First-principles data

Calculations on Cu2GaFeTe4 (space group I-4) with LDA yield a net magnetic moment of 0.41 μB per atom. Calculations on Mn₃HgTe₄ (space group R3m, no. 160) with AM05 (remark: not the ground state) yield a net magnetic moment of 1.87 μB per atom. Calculations on Cd₃Nd (space group Fm-3m, no. 225) with r²SCAN (remark: not the ground state) yield a net magnetic moment of 0.93 μB per atom. Calculations on ω-Fe with BLYP yield a net magnetic moment of 2.51 μB per atom. Experiment gives Fe (cubic) a saturation moment per atom of 2.22 μB (low temperature).